According to MACE-MPA-0 (machine-learned potential), CoNi3Cu3 in I4mm has a Voigt–Reuss–Hill shear modulus of 71.62 GPa, a VRH Young's modulus of 188.2 GPa, a second-order elastic constant C11 of 296.8 GPa, a second-order elastic constant C12 of 70.63 GPa, a second-order elastic constant C13 of 138.1 GPa and a second-order elastic constant C33 of 230.7 GPa.
According to PET-OMat-S (machine-learned potential), Zn3Ge in P63/mmc has a V/N of 17 Å³ per atom.
According to DFT (r2SCAN), Au₄In₃Sb₃ in #156 (+1% biaxial strain in the (0001) plane) has a density of states within about 0.2 eV of the Fermi energy of 0.348 states/eV per atom, an E_strained − E_unstrained of 1.288 meV per atom and an average of the two in-plane principal stresses (tension taken as positive) of 0.950 GPa.
At the DFT (PBEsol) level, Sc₁₀MnRu in #2 shows a ρ of 3.973 g/cm^3, an average nearest-neighbour interatomic distance of 2.749 Å, an a of 5.753 Å, a b of 6.527 Å, a length of lattice vector c of 7.711 Å and a mean bond length between the Mn site and its 8 nearest neighbours of 2.694 Å.
According to BEEF-vdW, CuIn4GaO8 in F-43m (remark: doubtful: it includes the strain energy of another functional's geometry) has an enthalpy of formation of -1.4 eV atom⁻¹.
According to HSE12s, WGe₂ (tungsten digermanide) in #139 has a computed VBM–CBM gap of 0.0 eV.
At the r²SCAN+D4 level, C₂N₂Se in #64 shows a hole effective mass (harmonic mean over directions) of 1.717 m₀.
According to SCAN+rVV10, AuCu₄Ni₂ in #2 (remark: doubtful: it includes the strain energy of another functional's geometry) has an enthalpy of formation of 0.0 eV atom⁻¹.